Calculations on Al_Si–O_i in 4H-silicon carbide (4H polytype, charge +1, Cs symmetry, local vibrational mode: the 3rd highest of 4, mainly a stretch of Si-O, in a phonon gap) with r²SCAN yield an angle between the c axis and the displacement of the defect O atom of 19 degrees.